First-principles data

At the r²SCAN+rVV10 level, a (110)-oriented BiTiZr surface [#139] shows a surface energy of 1.27 J m⁻².
According to r2SCAN, a (110)-oriented Al$_{3}$WSc$_{2}$ surface [#63] has a surface energy of 1.64 J m⁻².
At the r2SCAN level, a (101)-oriented VHgAgO$_{4}$ surface [#14] shows a surface energy of 0.30 J m⁻².
According to r2SCAN, the (110) surface of Zr15GeO32 [P1] has a surface energy of 1.31 J m⁻².
At the r²SCAN+U level, a (10$\bar{1}$1)-oriented Ni$_{2}$K$_{2}$Si$_{2}$O$_{7}$ surface [#193] shows a surface energy of 0.76 J m⁻².
According to r²SCAN+rVV10, a (11$\bar{1}$)-oriented HfSc$_{2}$Ge$_{7}$Te$_{12}$ surface [#12] has a surface energy of 0.44 J m⁻².
At the r2SCAN level, a (11$\bar{2}$0)-oriented Ca$_{3}$SbN surface [#194] shows a surface energy of 0.94 J m⁻².
At the r²SCAN+rVV10 level, a (100)-oriented AlInN$_{2}$ surface [#33] shows a surface energy of 2.05 J m⁻².
According to r2SCAN, the (130) surface of LaIrO [Cmcm] has a surface energy of 0.20 J m⁻².
According to r2SCAN, a (0001)-oriented VTaHf$_{3}$Si$_{3}$N surface [#162] has a surface energy of 2.37 J m⁻².
At the LDA level, a (11$\bar{3}$)-oriented Pt$_{5}$Si$_{4}$ surface [#11] shows a surface energy of 1.70 J m⁻².
According to r2SCAN, the (010) surface of SrCaBiTaO6 [P21] has a surface energy of 0.84 J m⁻².
At the r2SCAN level, a (0001)-oriented BiBaSbO$_{6}$ surface [#149] shows a surface energy of 0.75 J m⁻².
At the PBEsol level, a (100)-oriented LiBiZnO$_{6}$S surface [#62] shows a surface energy of 0.40 J m⁻².
According to r²SCAN+rVV10, the (110) surface of Li9MgIrPd7In6 [P2] has a surface energy of 1.12 J m⁻².
According to r2SCAN, a (2$\bar{1}$$\bar{1}$2)-oriented HfSrTeO$_{6}$ surface [#149] has a surface energy of 1.04 J m⁻².
According to r2SCAN, a (112)-oriented Zr$_{2}$Ge$_{3}$ surface [#59] has a surface energy of 1.27 J m⁻².
At the r2SCAN level, a (001)-oriented AlInCd$_{4}$Mg$_{12}$Tl$_{2}$Se$_{18}$ surface [#6] shows a surface energy of 0.20 J m⁻².
According to r2SCAN, a (01$\bar{1}$3)-oriented Ta$_{2}$NaN$_{3}$ surface [#164] has a surface energy of 1.11 J m⁻².
According to r2SCAN, a (110)-oriented Nb$_{2}$Sr$_{3}$O$_{7}$ surface [#139] has a surface energy of 1.18 J m⁻².
At the r2SCAN level, a (101)-oriented Ta$_{7}$Hf$_{9}$N$_{24}$ surface [#5] shows a surface energy of 1.75 J m⁻².
According to r²SCAN+rVV10, a (001)-oriented LaBaSbO surface [#129] has a surface energy of 0.56 J m⁻².
According to r²SCAN+U+rVV10, the (010) surface of NaNi2GaO6 [Pmm2] (no spin) has a surface energy of 0.25 J m⁻².
At the r2SCAN level, a (112)-oriented Au$_{2}$PtBa$_{2}$ surface [#64] (remark: perhaps lowered by a distortion) shows a surface energy of 0.57 J m⁻².
At the r2SCAN level, the (010) surface of Ac2Ni2Ga [Immm] (no spin) shows a surface energy of 0.75 J m⁻².
At the r2SCAN level, a (11$\bar{2}$0)-oriented GaZr$_{2}$ surface [#194] shows a surface energy of 1.70 J m⁻².
According to r2SCAN, a (0001)-oriented AlB2-type Al$_{2}$Th surface has a surface energy of 1.71 J m⁻².
At the r2SCAN level, a (20$\bar{3}$)-oriented Ir$_{7}$Rh$_{2}$Ni$_{2}$W$_{5}$ surface [#6] (without spin polarization) shows a surface energy of 3.05 J m⁻².
At the r2SCAN level, a (011)-oriented β-HfB$_{2}$O$_{5}$ surface shows a surface energy of 1.13 J m⁻².
According to r2SCAN, a (001)-oriented TiHf$_{8}$ScN$_{12}$ surface [#2] has a surface energy of 1.52 J m⁻².
At the r2SCAN level, a (111)-oriented PaDyO$_{4}$ surface [#227] (remark: may be polar) shows a surface energy of 1.30 J m⁻².
At the r2SCAN level, a (203)-oriented Ru$_{2}$MnV$_{4}$Ti surface [#123] shows a surface energy of 2.90 J m⁻².